bare W(110), ordered monolayer of the carboxylic acid C9H18O2 (R-COOH → RCOO* + ½ H2, R = octyl), 4.72 molecules per nm², 1 per cell
functional: rev-vdW-DF2
remark: not checked against measurements
reaction energy per molecule relative to the uncoated surface and gas-phase molecules (negative = favorable): -2.76 eV
areal reaction energy ΔE/A (uncoated surface and gas as reference, ΔE < 0 favorable): -13.0 eV/nm²
bare-substrate work function: 5.09 eV

F/NH-terminated a-Si3N4 (4.3 F/nm², 4.3 NH/nm²), etch step (*N)3SiF + CHF3(g) → (*N)2SiF2 + *N(CHF2) (CHF3 breaking the Si-N back bond), central Si with r(Si–F) = 1.58 Å and r(Si–N) = 1.73, 1.77, 1.80 Å before reaction, scissile bond 1.73 Å, A_cell = 1.16 nm²
functional: r²SCAN+rVV10
remark: one patch of a glass that a learned potential made; one site of one small amorphous model; the surface is metastable, as it has a lower form
E_HOMO (slab, before reaction, vs. vacuum): -6.24 eV
energy of the lowest unoccupied state of the initial slab, referenced to vacuum: -2.20 eV
change in surface-normal dipole per cell at the TS vs. the pre-reaction surface (outward positive): 0.39 e Å
Hirshfeld atomic charge q(N) of the reacting atom at the TS: -0.34 e